Simulation summary

- C4HfTa3 [Cmmm], neutral O interstitial, 32-site supercell: r²SCAN-L density of states within about 0.4 eV of the Fermi level 0.273 states/eV per atom
- CHf3N5Zr3 [Pmm2], neutral O interstitial, 24-site supercell: AM05 density of states within about 0.4 eV of the Fermi level 0.242 states/eV per atom
- TiCu2Al [Fm-3m], Nb substituting for Cu, 1 in 16: HSE density of states within about 0.4 eV of the Fermi level 0.325 states/eV per atom
- ZrCu2Zn [Fm-3m], neutral Cu vacancy, 32-atom cell: rMS-RPBEl density of states within about 0.4 eV of the Fermi level 0.428 states/eV per atom